Pb4Br4ICl3 (Cm) by hybrid DFT (HSE06) (remark: doubtful: it includes the strain energy of another functional's geometry) → energy of mixing from PbBrI and PbBrCl in the P21/m structure 17.95 meV/atom